Calculated properties

Task: estimate the DFT-r2SCAN result for LaRhTe [P63/mmc, No. 194].
Answer: density of states at the Fermi energy including spin-orbit interaction 0.27 per eV per atom

Q: What does r²SCAN+U shifted to the HSE06 gap give for Sr2InUO6 [P21/c, No. 14]?
A: The optical absorption edge at 1 μm⁻¹ (direct transitions only) is 5.45 eV, the calculated onset–gap separation (E_onset − E_gap) is 1.55 eV, the optical absorption edge at 10 μm⁻¹ (direct transitions only) is 5.78 eV, the absorption coefficient at 589 nm from direct transitions is 0.00 per μm and the theoretical maximum power conversion efficiency of a 0.5 μm thick solar cell from direct absorption is 0.0 %.

Task: estimate the DFT-r2SCAN result for Ca2PdZn5 [Cmcm, No. 63].
Answer: bandwidth of hyperbolic dispersion 0.00 eV and mean imaginary part of the interband dielectric function from 800 to 2500 nm 53

Q: What does GW (G₀W₀@r²SCAN) give for spinel ZnIn2O4 [Fd-3m]?
A: The calculated minimum direct band gap is 3.31 eV, the spectral weight of the quasiparticle peak at the VBM is 0.76, the renormalisation factor Z at the conduction-band minimum is 0.83, the calculated SOC-corrected band gap is 3.27 eV and the calculated minimum direct band gap with spin-orbit coupling is 3.31 eV.

Task: estimate the r²SCAN with spin–orbit coupling result for HfFe4In [F-43m, No. 216].
Answer: m_L(Hf) with spins along the a direction -0.044 μ_B and m_L(Fe) with spins along the a direction 0.054 μ_B

Q: What does DFT-r2SCAN give for 121Sb Mössbauer spectroscopy of Hf4SnC2Sb [P-6m2, No. 187]?
A: The isomeric shift of Sb referred to InSb is 0.56 mm/s, the quadrupole coupling eQV_zz at the Sb site is 6.98 mm/s, the EFG V_zz (Sb) is -15.9 ×10²¹ V/m² and the EFG asymmetry (Sb) is 0.00.

Q: What does DFT-r2SCAN give for TiV4Fe5 [P4/mmm, No. 123]?
A: The formation energy is -0.09 eV atom⁻¹.

Q: What does r²SCAN+rVV10 give for PbSnBr4 [C2/m]?
A: The hull distance is 48 meV/atom, the cohesive energy is 2.98 eV atom⁻¹, the D_calc is 5.19 g/cm3 and the ΔH_f (incl. SOC) is -0.843 eV atom⁻¹.